Task: estimate the PBEsol result for rhombohedral HfTiV2N4 (R3m, no. 160).
Answer: volume 9 Å³/atom

Q: What does EAM (force field) give for tetragonal Ti2WCu (P4/mmm, no. 123) (remark: doubtful: it relaxed to a cell whose proportions differ from the given one's by over 8%)?
A: The volume is 16 Å³/atom.

Task: estimate the r2SCAN result for rhombohedral MgYLuNi9 (R3m, no. 160).
Answer: volume 13 Å³/atom

Task: estimate the rVV10 result for monoclinic NbTiS2Se2 (C2/m, no. 12).
Answer: volume 21 Å³/atom